Simulation summary

α-cristobalite SiO₂(101) slab bearing 4.9 single silanols (≡Si-OH) per square nanometer of surface, band of the rock of CH3 bonded to Al (mixed with the motion of the slab's own bonds; the higher in wavenumber of 2 such; 2 modes per cell) at the reacting site after the step Hf-O-H* + AlMe3 → Hf-O-AlMe2* + CH4 (earlier: HfCl4 binds at O-H and loses Cl as HCl, then H2O replaces the grafted group's Cl with OH, releasing HCl (three times)), 1.6 nm² cell by r²SCAN+rVV10 (remark: not checked against measurements; the product may have lower forms; less sure, as it couples to atoms that were held) -> IR intensity per cell with the field normal to the surface 58 km/mol
Ge(100)-(2×1), with one H on each dimer atom, band of the skeletal bend at N bonded to two C and Ge (mixed with the motion of the slab's own bonds; skeletal bend at Ge bonded to three Ge and N; the lower in wavenumber of 2 such; one mode per cell) at the reacting site after the step Ge-H* + Hf(NEtMe)4 → Ge-NEtMe* + HfH(NEtMe)3, 1.3 nm² cell by PBEsol (remark: not checked against measurements; the product may have lower forms) -> IR intensity per cell with the field normal to the surface 0.0 km/mol